| Compound | Space group | System | lab value | Theory | Result |
|---|---|---|---|---|---|
| monoclinic Mn2GeBr6 | C2/m, No. 12 | - | - | HISS | electron effective mass m* 0.59 m₀ |
| orthorhombic Ag2SnSe3 | Cmc2_1, No. 36 | (001)-plane biaxial strain: -1.5% | unstrained Ag2SnSe3 (phase not stated): band gap = 0.81 eV (293 K, photoelectric measurements) | HSE06 hybrid DFT | calculated Eg 0.69 eV |